Calculated properties

r2SCAN+rVV10 gives Mo at the Ru(0001)/bilayer graphene coincidence interface (most stable solute position, coverage one atom per 0.82 nm², 13:16 matching of surface cells, rotation 13.9°, graphene strain -1% and -1%) (remark: an idealized interface, with no sites tried inside the graphene) a Hirshfeld magnetic moment of the Mo solute of 0.00 μ_B.